Calculated properties

formula  space group  case  observed  method  remark  result
Fe2SnSi  P-6m2  -  -  PBEsol  -  density of states within about 0.4 eV of the Fermi level 0.862 states/eV per atom; spin polarisation near the Fermi level -52.54 %; largest spin moment on one atom 1.365 μB
ordered PtCd₀.₅Zn₀.₅(1 1 0) slab  P4/mmm, no. 123  4.1-Å-thick slab  -  r2SCAN  -  density of states within about 0.2 eV of the Fermi level 0.346 states/eV per atom
tin dioxide  -  (001)-cut slab, about 8 Å thick, with selenium in place of the outermost oxygen  -  SCAN  -  electron affinity 5.29 eV
HfZrO4  I41/a  (110) surface, 5.4 Å film  -  r2SCAN  -  mean distance to the nearest neighbour 2.057 Å; distance between the film's outermost nuclei 4.679 Å; shortest distance between two atoms 1.956 Å
MnZn  Pm-3m  Ga substituting for Zn, 25% Ga  -  PBEsol  -  density of states within about 0.4 eV of the Fermi level 0.654 states/eV per atom; spin polarisation near the Fermi level -44.82 %; net spin moment of the cell 10.32 μB; largest spin moment on one atom 2.553 μB
In₄Ga₂As₅Sb  P3m1, no. 156  point defect Sb_Ga⁰ (next to 4 As), 36-atom host supercell  -  PBE  doubtful  net spin moment of the cell 0.222 μB; largest spin moment on one atom 0.030 μB
platinum(0 0 1) slab  Fm3̄m, no. 225  5.9-Å-thick slab  Pt (Fm-3m): work function = 5.4 eV (approximate)  PBE+SOC  -  work function 5.55 eV
ordered Cd₀.₂Zn₀.₈Te(112̄0) slab  R3m, no. 160  8.7-Å-thick slab  -  LDA  doubtful: it includes the strain energy of another functional's geometry  surface energy 0.44 J/m2
Ta₄CN  P2₁/m, no. 11  -  -  PET-OMat-S (machine-learned potential)  -  volume 13.7 Å³/atom
YScAlN₃  P1, no. 1  point defect Sc_Y⁰ (site 2 of 2), vs. pure elements, 24 atoms/cell  -  r2SCAN  -  formation energy -0.77 eV
WMo₂(0001) slab  P3̄m1, no. 164  13.6-Å-thick slab  -  LDA  doubtful: it includes the strain energy of another functional's geometry  surface energy 3.51 J/m2
ordered In₀.₅Ga₀.₅N  P3m1, no. 156  point defect Va_N⁰ (next to 1 Ga and 3 In), vs. pure elements, 36 atoms/cell  -  PET-MAD-S 1.6 (machine-learned potential)  -  formation energy 0.91 eV
A15 Mo3Al  Pm-3n  Mn substituting for Al, 25% Mn  -  revPBE  -  density of states within about 0.4 eV of the Fermi level 0.637 states/eV per atom; spin polarisation near the Fermi level 15.73 %; net spin moment of the cell 3.072 μB; largest spin moment on one atom 2.622 μB
GeSb2Se2Te2  -  sheet  -  rVV10  doubtful  ionization potential 5.92 eV
Sc₂InN₃  Immm, no. 71  point defect Sc_In⁰, vs. pure elements, 30 atoms/cell  -  PET-OMat-S (machine-learned potential)  -  formation energy -4.66 eV
ordered Mg₀.₈Zn₀.₂O  R3̄m, no. 166  point defect Au_Zn, on 1 of 4 sublattice sites  -  SevenNet-l3i5 (machine-learned potential)  -  substitution energy 4.32 eV